{"formula": "α-Zr", "sg": "P63/mmc", "case": "(10-11) surface", "xc": "the study of adsorption in HSE06 (starting from r2SCAN's structures)", "adsorption energy E_ads of CO calculated with the HSE06 hybrid functional [eV]": -4.085}